DFT results

## borosilicate glass with an atomic ratio B:Si = 4:15 (modeled as Si30B8O72), one HF molecule, at one cell's bottleneck, in a ring of 6 Si, 2 B and 8 O atoms, centred 2.03 Å from the nearest atom of the undisturbed glass, closest contact H to O 1.54 Å
transition-state theory on r2SCAN+rVV10 results
remark: not checked against measurements; the glass is a bond-switching model; uncertain by an order of magnitude or more; a real film may be far more permeable
log_10 of the 200 °C dilute-gas permeability through that cell, expressed in mol s⁻¹ m⁻¹ Pa⁻¹: -16.8
log_10 of the 400 °C dilute-gas permeability through that cell, expressed in mol s⁻¹ m⁻¹ Pa⁻¹: -16.3
log_10 of the 900 °C dilute-gas permeability through that cell, expressed in mol s⁻¹ m⁻¹ Pa⁻¹: -15.7

## Sc2O3 (amorphous), one Ar atom
transition-state theory on r2SCAN on r2SCAN+rVV10 geometries results
remark: not checked against measurements; a learned potential made the glass; uncertain by an order of magnitude or more; a real film may be far more permeable; in some cells a lower path may be missing, or what the saddle joins is unconfirmed, or the top is approximate, as no saddle converged, or the gas only turns or shifts at the saddle
log10 permeability in mol/(m s Pa) at 25 °C (dilute-gas limit, median of 5 cells): -102.0
log10 permeability in mol/(m s Pa) at 200 °C (dilute-gas limit, median of 5 cells): -69.6
log10 permeability in mol/(m s Pa) at 400 °C (dilute-gas limit, median of 5 cells): -53.2

## GeSe (amorphous), one Ar atom
transition-state theory on r2SCAN+rVV10 results
remark: not checked against measurements; a learned potential made the glass; uncertain by an order of magnitude or more; a real film may be far more permeable; in some cells the top is approximate, as no saddle converged, or what the saddle joins is unconfirmed, or the barrier is only a lower bound for its path, or a lower path may be missing
log10 permeability in mol/(m s Pa) at 25 °C (dilute-gas limit, median of 5 cells): -40.1
log10 permeability in mol/(m s Pa) at 200 °C (dilute-gas limit, median of 5 cells): -30.4
log10 permeability in mol/(m s Pa) at 400 °C (dilute-gas limit, median of 5 cells): -25.5

## Si2N2O (amorphous), one H2O molecule, at one cell's bottleneck, in a ring of 6 Si, 4 N and 2 O atoms, centred 1.89 Å from the nearest atom of the undisturbed glass, closest contact H to O 1.29 Å
transition-state theory on r2SCAN+rVV10 results
remark: not checked against measurements; a learned potential made the glass; for the intact gas, which may also react with the glass; uncertain by an order of magnitude or more; a real film may be far more permeable
log_10 of the 200 °C dilute-gas permeability through that cell, expressed in mol s⁻¹ m⁻¹ Pa⁻¹: -46.7
log_10 of the 400 °C dilute-gas permeability through that cell, expressed in mol s⁻¹ m⁻¹ Pa⁻¹: -37.8
log_10 of the 900 °C dilute-gas permeability through that cell, expressed in mol s⁻¹ m⁻¹ Pa⁻¹: -28.7

## SnO2 (amorphous), one N2 molecule
transition-state theory on r2SCAN+rVV10 results
remark: not checked against measurements; a learned potential made the glass; for the intact gas, which may also react with the glass; uncertain by an order of magnitude or more; a real film may be far more permeable; in some cells a lower path may be missing, or what the saddle joins is unconfirmed, or the top is approximate, as no saddle converged
log10 permeability in mol/(m s Pa) at 25 °C (dilute-gas limit, median of 5 cells): -98.2
log10 permeability in mol/(m s Pa) at 200 °C (dilute-gas limit, median of 5 cells): -67.7
log10 permeability in mol/(m s Pa) at 400 °C (dilute-gas limit, median of 5 cells): -52.3

## amorphous SiBCN with 8% H (modelled as Si28B24N54C8H10), one NO molecule, at one cell's bottleneck, in a ring of 5 Si, 2 B and 7 N atoms, centred 1.27 Å from the nearest atom of the undisturbed glass, closest contact N to H 2.08 Å
transition-state theory on r2SCAN+rVV10 results
remark: not checked against measurements; the glass is a bond-switching model; the search can miss sites where the gas takes an electron or reacts; may hold only below about 10^4 Pa; for the intact gas, which may also react with the glass; uncertain by an order of magnitude or more; a real film may be far more permeable
log_10 of the 25 °C dilute-gas permeability through that cell, expressed in mol s⁻¹ m⁻¹ Pa⁻¹: -29.0

## Si44O66 model of amorphous SiOₓ with x = 1.5, one triplet O2 molecule, at one cell's bottleneck, in a ring of 10 Si and 9 O atoms, centred 2.49 Å from the nearest atom of the undisturbed glass, closest contact O to O 2.65 Å
transition-state theory on r2SCAN+rVV10 results
remark: not checked against measurements; the glass is a bond-switching model; the search can miss sites where the gas takes an electron or reacts; uncertain by an order of magnitude or more; a real film may be far more permeable
log_10 of the 25 °C dilute-gas permeability through that cell, expressed in mol s⁻¹ m⁻¹ Pa⁻¹: -15.2
log_10 of the 200 °C dilute-gas permeability through that cell, expressed in mol s⁻¹ m⁻¹ Pa⁻¹: -15.1
log_10 of the 400 °C dilute-gas permeability through that cell, expressed in mol s⁻¹ m⁻¹ Pa⁻¹: -14.9
log_10 of the 900 °C dilute-gas permeability through that cell, expressed in mol s⁻¹ m⁻¹ Pa⁻¹: -14.6

## MgSiO3 (amorphous), one H2O molecule, at one cell's bottleneck, in a ring of 2 Mg, 5 Si and 7 O atoms, centred 1.75 Å from the nearest atom of the undisturbed glass, closest contact H to O 1.85 Å
transition-state theory on r2SCAN+rVV10 results
remark: not checked against measurements; a learned potential made the glass; may hold only below about 10^-10 Pa; for the intact gas, which may also react with the glass; one of the path's saddles is unconfirmed, so the barrier may be too low; a lower path may be missing; uncertain by an order of magnitude or more; a real film may be far more permeable
log_10 of the 25 °C dilute-gas permeability through that cell, expressed in mol s⁻¹ m⁻¹ Pa⁻¹: -37.7

## GeS2 (amorphous), one CO2 molecule
transition-state theory on r2SCAN on r2SCAN+rVV10 geometries results
remark: not checked against measurements; a learned potential made the glass; uncertain by an order of magnitude or more; a real film may be far more permeable; in some cells the barrier is only a lower bound for its path
log10 permeability in mol/(m s Pa) at 200 °C (dilute-gas limit, median of 5 cells): -22.3
log10 permeability in mol/(m s Pa) at 400 °C (dilute-gas limit, median of 5 cells): -20.2

## Al3O3N (amorphous), one Kr atom
transition-state theory on rev-vdW-DF2 on r2SCAN+rVV10 geometries results
remark: not checked against measurements; a learned potential made the glass; uncertain by an order of magnitude or more; a real film may be far more permeable; in some cells a lower path may be missing, or what the saddle joins is unconfirmed, or the top is approximate, as no saddle converged, or the gas only turns or shifts at the saddle, or one of the path's saddles is unconfirmed, so the barrier may be too low
log10 permeability in mol/(m s Pa) at 25 °C (dilute-gas limit, median of 5 cells): -130.2
log10 permeability in mol/(m s Pa) at 200 °C (dilute-gas limit, median of 5 cells): -87.4
log10 permeability in mol/(m s Pa) at 400 °C (dilute-gas limit, median of 5 cells): -65.7